Computed values

According to r2SCAN, Ta3CuAl2C [Fd-3m] has an electrons per atom (filled shells, Ta 5d) of 4.0, a band centre from the Fermi level (filled shells, Ta 5d) of -3.05 eV, an electrons per atom (filled shells, Cu 3d) of 9.7, a band centre from the Fermi level (filled shells, Cu 3d) of -4.10 eV, an electrons per atom (filled shells, Al 3p) of 2.5 and a band centre from the Fermi level (filled shells, Al 3p) of -3.81 eV.
At the r2SCAN level, SrPtSbO6 [P312] shows an electrons per atom (filled shells, O 2p) of 5.0 and a band centre from the Fermi level (filled shells, O 2p) of -3.00 eV.
According to r²SCAN+rVV10, AgRhCl4 [C2/m] has an electrons per atom (filled shells, Ag 4d) of 9.9, a band centre from the valence band top (filled shells, Ag 4d) of -2.17 eV, an electrons per atom (filled shells, Rh 4d) of 7.6, a band centre from the valence band top (filled shells, Rh 4d) of -3.08 eV, an electrons per atom (filled shells, Cl 3p) of 5.3 and a band centre from the valence band top (filled shells, Cl 3p) of -3.80 eV.
According to r2SCAN, Sr3RhGa3 [C2/m] has an electrons per atom (filled shells, Rh 4d) of 8.6, a band centre from the Fermi level (filled shells, Rh 4d) of -2.21 eV, an electrons per atom (filled shells, Ga 4s) of 1.4, a band centre from the Fermi level (filled shells, Ga 4s) of -6.04 eV, an electrons per atom (filled shells, Ga 4p) of 2.6 and a band centre from the Fermi level (filled shells, Ga 4p) of -1.65 eV.
According to r2SCAN, AuInGa [F-43m] has an electrons per atom (filled shells, Au 5d) of 9.5, a band centre from the Fermi level (filled shells, Au 5d) of -5.49 eV, an electrons per atom (filled shells, In 5s) of 1.2, a band centre from the Fermi level (filled shells, In 5s) of -5.72 eV, an electrons per atom (filled shells, In 5p) of 1.9 and a band centre from the Fermi level (filled shells, In 5p) of -3.94 eV.
According to r2SCAN, La3Sc2Mg3 [Immm] has an electrons per atom (filled shells, La 5d) of 2.8, a band centre from the Fermi level (filled shells, La 5d) of -1.11 eV, an electrons per atom (filled shells, La 4f) of 0.1, a band centre from the Fermi level (filled shells, La 4f) of -0.60 eV, an electrons per atom (filled shells, Sc 3d) of 1.8 and a band centre from the Fermi level (filled shells, Sc 3d) of -0.79 eV.
According to r²SCAN+rVV10, Rb2ThI4Br2 [C2/m] has an electrons per atom (filled shells, Rb 4p) of 6.0, a band centre from the valence band top (filled shells, Rb 4p) of -10.03 eV, an electrons per atom (filled shells, Th 6d) of 2.3, an electrons per atom (filled shells, Th 5f) of 0.7, a band centre from the valence band top (filled shells, Th 5f) of -0.92 eV and an electrons per atom (filled shells, I 5p) of 5.4.
At the r2SCAN level, BaNiCuGa [R3m] shows an electrons per atom (filled shells, Ba 5p) of 6.0, a band centre from the Fermi level (filled shells, Ba 5p) of -14.07 eV, an electrons per atom (filled shells, Ni 3d) of 9.0, a band centre from the Fermi level (filled shells, Ni 3d) of -1.62 eV, an electrons per atom (filled shells, Cu 3d) of 9.7 and a band centre from the Fermi level (filled shells, Cu 3d) of -3.29 eV.
According to r²SCAN+rVV10, C11H8BrN3O [P-1] has an electrons per atom (filled shells, C 2p) of 2.6, a band centre from the valence band top (filled shells, C 2p) of -5.09 eV, an electrons per atom (filled shells, H 1s) of 0.7, a band centre from the valence band top (filled shells, H 1s) of -6.06 eV, an electrons per atom (filled shells, O 2p) of 4.6 and a band centre from the valence band top (filled shells, O 2p) of -3.21 eV.
According to r2SCAN, La3Au3Al [C2/m] has an electrons per atom (filled shells, Al 3p) of 2.3 and a band centre from the Fermi level (filled shells, Al 3p) of -2.60 eV.
According to r2SCAN, HfPdPtZn [I-4m2] has an electrons per atom (filled shells, Zn 3d) of 9.9 and a band centre from the Fermi level (filled shells, Zn 3d) of -7.81 eV.
At the r2SCAN level, Ba9Sc2Si6O24 [R-3] shows an electrons per atom (filled shells, O 2p) of 5.2 and a band centre from the valence band top (filled shells, O 2p) of -1.95 eV.